ThTe2S (space group Cmcm) by r2SCAN+rVV10 => density ρ 7.71 g/cm³, energy relative to competing phases 195 meV per atom, energy of cohesion 4.90 eV per atom, Fermi-level density of states 0.32 per eV per atom